Simulation summary

Task: estimate the r2SCAN+rVV10 result for CePa3Se8 (space group R-3m).
Answer: ωp 0.79 eV, Fermi velocity vF (rms) 1.23 ×10⁵ m/s, λ × ρ0 116 ×10⁻¹⁶ Ω m², smallest intraband plasma frequency 0.28 eV, maximum plasma frequency 0.95 eV and electrical resistivity times electron mean free path (ρ·λ) for transport along the best axis 82.4 ×10⁻¹⁶ Ω m²